First-principles data

- NbClF8 (space group Pcca, #54): r2SCAN+rVV10 m*_DOS (electrons) 6.6 m_0, Nc at room temperature 4.3e+20 cm⁻³, ΔE to next CB 0.00 eV, valence-band hole effective mass 25 m_0, density of states effective mass of holes 17 m_0, valence-band effective DOS at room temperature 1.8e+21 cm⁻³
- BaH2Te2O8 (space group P21/c, #14): DFT-r2SCAN m*_DOS (electrons) 0.56 m_0, Nc at room temperature 1.1e+19 cm⁻³, ΔE to next CB 0.33 eV, valence-band hole effective mass 17 m_0, density of states effective mass of holes 13 m_0, valence-band effective DOS at room temperature 1.2e+21 cm⁻³
- LaCu2O4 (space group I41/a, #88): DFT-r2SCAN m*_DOS (electrons) 2.0 m_0, Nc at room temperature 7.1e+19 cm⁻³, ΔE to next CB (same spin) 0.20 eV, valence-band hole effective mass 14 m_0, density of states effective mass of holes 15 m_0, valence-band effective DOS at room temperature 1.4e+21 cm⁻³
- Ca2CeH8 (space group Immm, #71): DFT-r2SCAN m*_DOS (electrons) 31 m_0, Nc at room temperature 4.3e+21 cm⁻³, ΔE to next CB 0.00 eV, valence-band hole effective mass 1.2 m_0, density of states effective mass of holes 2.4 m_0, valence-band effective DOS at room temperature 9.1e+19 cm⁻³
- Pb2Cu10O4(SeO3)4Cl7 (space group Cm, #8): r2SCAN+rVV10 m*_DOS (electrons) 2.8 m_0, Nc at room temperature 1.2e+20 cm⁻³, ΔE to next CB (same spin) 0.09 eV, energy separation to the opposite-spin conduction band minimum 0.13 eV, valence-band hole effective mass 4.0 m_0, density of states effective mass of holes 3.9 m_0
- NaCmTiO4 (space group P4/nmm, #129): DFT-r2SCAN m*_DOS (electrons) 2.4 m_0, Nc at room temperature 9.6e+19 cm⁻³, ΔE to next CB (same spin) 0.00 eV, valence-band hole effective mass 2.2 m_0, density of states effective mass of holes 7.6 m_0, valence-band effective DOS at room temperature 5.2e+20 cm⁻³
- NaTlIn2Cl4 (space group P2/m): r2SCAN+rVV10 m*_DOS (electrons) 0.51 m_0, Nc at room temperature 9.1e+18 cm⁻³, ΔE to next CB 0.14 eV, valence-band hole effective mass 0.40 m_0, density of states effective mass of holes 0.42 m_0, valence-band effective DOS at room temperature 6.7e+18 cm⁻³
- CaAl2SiO6 (space group Cc, #9): DFT-r2SCAN m*_DOS (electrons) 0.45 m_0, Nc at room temperature 7.6e+18 cm⁻³, ΔE to next CB 1.95 eV, valence-band hole effective mass 12 m_0, density of states effective mass of holes 13 m_0, valence-band effective DOS at room temperature 1.2e+21 cm⁻³
- Sr2CaBN3 (space group P4/mmm, #123): DFT-r2SCAN m*_DOS (electrons) 0.36 m_0, Nc at room temperature 5.4e+18 cm⁻³, ΔE to next CB 0.42 eV, valence-band hole effective mass 0.86 m_0, density of states effective mass of holes 2.9 m_0, valence-band effective DOS at room temperature 1.3e+20 cm⁻³
- Ce4Si2O7Se3 (space group I41/amd, #141): DFT-r2SCAN m*_DOS (electrons) 24 m_0, Nc at room temperature 2.9e+21 cm⁻³, ΔE to next CB (same spin) 0.00 eV, density of states effective mass of holes 28 m_0, valence-band effective DOS at room temperature 3.8e+21 cm⁻³, energy separation to the next valence band of the same spin 0.00 eV
- La3NSe3 (space group P21/c, #14): r2SCAN+rVV10 m*_DOS (electrons) 1.3 m_0, Nc at room temperature 3.7e+19 cm⁻³, ΔE to next CB 0.00 eV, valence-band hole effective mass 1.8 m_0, density of states effective mass of holes 3.8 m_0, valence-band effective DOS at room temperature 1.9e+20 cm⁻³
- Sr4N2Cl5 (space group Immm): r2SCAN+rVV10 m*_DOS (electrons) 4.8 m_0, Nc at room temperature 2.6e+20 cm⁻³, ΔE to next CB (same spin) 0.75 eV, valence-band hole effective mass 2.4 m_0, density of states effective mass of holes 3.9 m_0, valence-band effective DOS at room temperature 1.9e+20 cm⁻³